Computed values

aqueous conversion of [In(C2H3N3)(OH)(H2O)4]²⁺ (octahedral, singlet, ligand bound by 1 ring N, protonated at ring N) to [In(C2H3N3)(OH)(H2O)5]²⁺ (pentagonal bipyramidal, singlet, ligand bound by 1 ring N, protonated at ring N), balanced by liquid water; ligand, in any protonation state: 1,2,4-triazole by LC-ωPBE-D3(BJ)/SMD//B3LYP-D4 with no outer waters (remark: not checked against measurements) -> standard Gibbs energy change at 25 °C 13.6 kJ mol⁻¹
aqueous conversion of [Mn(NH3)3(OH)(H2O)]⁺ (trigonal bipyramidal, sextet) to [Mn(NH3)3(OH)]⁺ (tetrahedral, sextet), reaction balanced with liquid water by ωB97M-V/SMD//B3LYP-D4 with no outer waters (remark: not checked against measurements) -> standard Gibbs energy change at 25 °C -0.6 kJ mol⁻¹